bare Pt(111), reaction HfCl4 → HfCl3* + Cl* at a full inhibitor layer of acetic acid (bound by AcOH → C2H3O2* + ½ H2; 7.2 per nm²), 1.67 nm² cell / rev-vdW-DF2//r²SCAN+rVV10 (remark: not checked against measurements; includes a rearrangement of the surface; the inhibitors move aside, over an unknown barrier) / reaction energy (from the separated reactants to the adsorbed products): -1.55 eV